1. SrCaSiS4 (Pnma): r2SCAN meta-GGA D_calc 2.54 g cm⁻³, cohesive energy per atom 4.70 eV per atom
2. orthorhombic InBeF₃ (Pbca): r²SCAN+rVV10 D_calc 4.09 g cm⁻³, cohesive energy per atom 4.67 eV per atom